Calculations on Ba2PdPtS12 (space group P-1) with r2SCAN-L (remark: doubtful: it includes the strain energy of another functional's geometry) yield an enthalpy of mixing ΔH_mix from the P-1 end members BaPtS₆ and BaPdS₆ of 0.424 meV/atom.